At the r²SCAN level, tetragonal TaCo4Zn3 in I4/mmm shows a Vzz(Ta) of 1.47 ×10²¹ V/m², an asymmetry parameter η of the Ta EFG tensor of 0.67, a Ta quadrupolar coupling constant CQ (absolute value) of 113 MHz, a highest Ta NQR frequency of 23.0 MHz, a Vzz(Co) of 0.79 ×10²¹ V/m² and an asymmetry parameter η of the Co EFG tensor of 0.86.
At the r2SCAN+U level, monoclinic CaMnP4O12 in C2/c shows a magnetic moment per atom of 0.00 μB per atom.
At the r²SCAN level, Sr2Ca8Zn in C2/m shows a cell volume per atom of 42.2 A^3/atom.
At the r²SCAN level, AgF2 in I4/mcm shows a band gap pressure coefficient of -39.3 meV/GPa, a calculated bandgap volume deformation potential αV of 2.46 eV, a calculated slope of the minimum direct gap vs. ln(V/V0) of 2.51 eV and an incompressibility K of 62.7 GPa.
According to r2SCAN+rVV10, monoclinic TlCaVO4 in P21/m has a valence-band density-of-states effective mass of 2.3 mₑ, an effective density of states in the valence band at 300 K of 8.8e+19 per cm³ and an E(VB) − E(VB−1) of 0.23 eV.
At the r2SCAN+rVV10 level, hexagonal GdPuH2I4 in P-6m2 shows a magnetic moment per atom of 0.00 μB per atom.
According to r²SCAN, monoclinic K2Zr6O13 in C2/m has a K 3p orbital occupancy per atom of 6.0, a centroid of the occupied K 3p PDOS (E_VBM = 0) of -11.37 eV, a Zr 4d orbital occupancy per atom of 1.8, a centroid of the occupied Zr 4d PDOS (E_VBM = 0) of -2.57 eV, an O 2p orbital occupancy per atom of 4.9 and a centroid of the occupied O 2p PDOS (E_VBM = 0) of -1.65 eV.
According to r²SCAN, Mg6Ga12Sn in R-3 has a distance between nearest gallium atoms of 2.53 Å, a shortest Mg–Ga distance of 2.81 Å and a shortest Ga–Sn distance of 2.98 Å.